Simulation summary

Compound	Space group	System	Functional	Remark	Result
m-hafnium oxide	-	Mg atom occupying a Hf lattice site (Mg_{Hf}), total magnetic moment 2 μB for q = +2 and 1 μB for q = +1	DD-r²SCAN	the same atoms are lower as another defect	configuration-coordinate difference ΔQ between the q = +2 and q = +1 equilibrium geometries 3.44 amu^½ Å; largest single-atom relaxation between charge states +2 and +1 0.15 Å
monoclinic zirconia	No. 14	In atom occupying a Zr lattice site (In_{Zr}), total magnetic moment 2 μB for q = +1 and 1 μB for q = 0	DD-r²SCAN	the same atoms are lower as another defect	configuration-coordinate difference ΔQ between the q = +1 and q = 0 equilibrium geometries 2.71 amu^½ Å; largest single-atom relaxation between charge states +1 and 0 0.18 Å
β-Si3N4	P63/m	interstitial Fe, net spin 3 μB at charge -1 and 2 μB at charge -2, in a metastable form at charge -1	HSE06	-	configuration-coordinate difference ΔQ between the q = -1 and q = -2 equilibrium geometries 3.02 amu^½ Å; largest single-atom relaxation between charge states -1 and -2 0.33 Å
monoclinic IGZO	No. 10	S atom occupying an O lattice site (S_{O}), ordered-cation cell, O site, neighbours 1 Ga + 3 In, d_avg = 2.15 Å, M = 1 μB (q = +1), M = 0 μB (q = 0), metastable at q = +1	HSE06	one charge is never the lowest (negative U)	configuration-coordinate difference ΔQ between the q = +1 and q = 0 equilibrium geometries 2.91 amu^½ Å; largest single-atom relaxation between charge states +1 and 0 0.26 Å